Computed values

At the r2SCAN level, intermetallic Mn₂FePd₉ (P-3m1, trigonal) shows a volume of 14.7 Å³/atom. According to MS-PBEl, Cs₂RuCl₅Br (I4mm, tetragonal) (uniaxially strained by +1.5% along [100]) has a net moment of 0.22 μB/atom.